Formula & Space group & Case & Functional & Remark & net magnetic moment μ [Bohr magnetons per atom] \\
\hline
PdMnS$_{2}$ & #166 & (11$\bar{2}$0) surface plane, film 4.7 angstroms in thickness & DFT-PBEsol & - & 0.47 \\
CoFe$_{3}$NbZr & #160 & - & DFT (r2SCAN) & not the ground state; doubtful & 0.97 \\
Al$_{3}$Co$_{4}$Ta & #139 & (100) surface plane, film 6.1 angstroms in thickness & HSE12 & - & 0.63 \\
Co$_{3}$Fe$_{4}$ & #166 & (0001) surface plane, film 11.3 angstroms in thickness & r2SCAN+rVV10 & - & 2.43 \\
AlB2-type CrB$_{2}$ & #191 & (11$\bar{2}$0) surface plane, film 5.9 angstroms in thickness & DFT (LDA) & - & 0.11 \\
NiMnPd$_{6}$S$_{8}$ & #10 & - & DFT-PBEsol & - & 0.22 \\
Mn$_{2}$As & #216 & (110) surface plane, film 7.7 angstroms in thickness & DFT-PBEsol & doubtful & 0.29 \\
PdGdSb & #186 & - & PBEsol+U+SOC & - & 2.33 \\